Calculated properties

compound	symmetry	system	method	remark	result
Cs3LiTi7O16	P1	Nb on Ti's site, site 1a at 0.28 0.4 0.37	HSE06	-	(+/0) level relative to the valence band maximum 3.83 eV; (+/0) level's depth below the conduction band minimum 0.73 eV; (0/−) level relative to the valence band maximum 4.31 eV; (0/−) level's depth below the conduction band minimum 0.25 eV
BaSrCu2Se2F2	P4mm	O on F's site	r2SCAN with HSE06 band edges	-	(0/−) level relative to the valence band maximum 0.10 eV; (0/−) level's depth below the conduction band minimum 2.43 eV
AgCuS	#63	Cd-for-Ag substitution (Cd_Ag)	HSE06	-	(+/0) level relative to the valence band maximum 0.70 eV; (+/0) level's depth below the conduction band minimum 0.33 eV; (0/−) level relative to the valence band maximum 0.72 eV; (0/−) level's depth below the conduction band minimum 0.31 eV
GaS	#187	Ga-site vacancy (V_Ga), 2h site at (1/3, 2/3, 0.42)	r2SCAN+rVV10 with HSE06 band edges	further charges may be stable	(0/−) level relative to the valence band maximum 0.11 eV; (0/−) level's depth below the conduction band minimum 2.29 eV
CuAlCl4	P-42c	interstitial Cu	HSE06	-	(+/−) level relative to the valence band maximum 2.94 eV; (+/−) level's depth below the conduction band minimum 1.55 eV
InSbSe	#6	N-for-Se substitution (N_Se), Wyckoff site 1a, x = 0.6, y = 0, z = 0.86	r2SCAN+rVV10 with HSE06 band edges	-	(0/−) level relative to the valence band maximum 0.27 eV; (0/−) level's depth below the conduction band minimum 1.09 eV
ordered Mg₀.₅Zn₀.₅S	#26	Zn-site vacancy (V_Zn)	HSE06	further charges may be stable	(3+/2+) level relative to the valence band maximum 0.21 eV; (3+/2+) level's depth below the conduction band minimum 3.68 eV; (2+/0) level relative to the valence band maximum 0.87 eV; (2+/0) level's depth below the conduction band minimum 3.01 eV; (0/2−) level relative to the valence band maximum 1.50 eV; (0/2−) level's depth below the conduction band minimum 2.39 eV
ordered Ga₀.₂Al₀.₈P	#44	Cr-for-Ga substitution (Cr_Ga)	HSE06	-	(+/0) level relative to the valence band maximum 0.53 eV; (+/0) level's depth below the conduction band minimum 1.74 eV; (0/−) level relative to the valence band maximum 1.29 eV; (0/−) level's depth below the conduction band minimum 0.99 eV